Relaxed structures from a DFT study of the reaction AlH3(N(CH3)3)* → AlH3* + N(CH3)3* on Al-terminated Al3Ta(110) precovered with 5.7 I per nm²

They can include metastable forms and reference structures, such as a clean host or a free molecule. Learned potentials proposed many of the starting structures, and made any amorphous part.

A slab (Al66I8Ta18), relaxed in rev-vdW-DF2 with the first 48 atoms held:
92
Lattice="10.8783 0 0 -2.7196 12.8247 0 0 0 27.5" pbc="T T F"
Al 1.36 2.138 6
Al 4.079 2.138 6
Al 6.799 2.138 6
Al 9.518 2.138 6
Al -1.36 6.412 6
Al 1.36 6.412 6
Al 4.079 6.412 6
Al 6.799 6.412 6
Al -1.36 10.687 6
Al 1.36 10.687 6
Al 4.079 10.687 6
Al 6.799 10.687 6
Al 0 0 7.36
Ta 2.72 0 7.36
Al 5.439 0 7.36
Ta 8.159 0 7.36
Ta 0 4.275 7.36
Al 2.72 4.275 7.36
Ta 5.439 4.275 7.36
Al 8.159 4.275 7.36
Al 0 8.55 7.36
Ta 2.72 8.55 7.36
Al 5.439 8.55 7.36
Ta 8.159 8.55 7.36
Al 1.36 2.138 8.72
Al 4.079 2.138 8.72
Al 6.799 2.138 8.72
Al 9.518 2.138 8.72
Al -1.36 6.412 8.72
Al 1.36 6.412 8.72
Al 4.079 6.412 8.72
Al 6.799 6.412 8.72
Al -1.36 10.687 8.72
Al 1.36 10.687 8.72
Al 4.079 10.687 8.72
Al 6.799 10.687 8.72
Ta 0 0 10.079
Al 2.72 0 10.079
Ta 5.439 0 10.079
Al 8.159 0 10.079
Al 0 4.275 10.079
Ta 2.72 4.275 10.079
Al 5.439 4.275 10.079
Ta 8.159 4.275 10.079
Ta 0 8.55 10.079
Al 2.72 8.55 10.079
Ta 5.439 8.55 10.079
Al 8.159 8.55 10.079
Al 1.362 2.145 11.398
Al 6.791 2.123 11.406
Al 9.52 2.138 11.377
Al -1.347 6.423 11.429
Al 1.359 6.416 11.431
Al 4.078 6.409 11.398
Al -1.371 10.69 11.429
Al 1.37 10.696 11.445
Al 4.087 10.684 11.423
Al 6.793 10.68 11.447
Al 4.073 2.138 11.47
Al 6.813 6.415 11.453
Ta 5.434 4.293 12.722
Ta 2.736 8.554 12.716
Ta 8.172 8.551 12.731
Ta -0.014 12.81 12.707
Ta 0.003 4.317 12.869
Al 5.456 8.517 12.938
Ta 5.421 12.767 12.884
Al 2.736 4.265 13.014
Al 8.146 4.346 12.992
Al 0.021 8.596 12.97
Al 2.681 12.81 13.017
Al 8.154 12.762 12.958
Al 1.461 2.013 14.004
Al 9.481 2.123 13.978
Al 6.688 2.252 14.023
Al 4.087 6.425 14.024
Al -1.332 10.674 14.149
Al 6.781 6.439 14.233
Al -1.375 6.535 14.179
Al 1.424 6.504 14.151
Al 4.034 10.577 14.156
Al 1.353 10.693 14.227
Al 4.069 2.152 14.274
Al 6.844 10.559 14.261
I 0.096 3.331 15.941
I 7.887 0.803 15.96
I 5.269 9.7 16.419
I 0.149 7.122 16.482
I -2.202 11.476 16.525
I 7.205 5.795 16.731
I 3.986 2.568 16.836
I 1.707 11.146 16.757
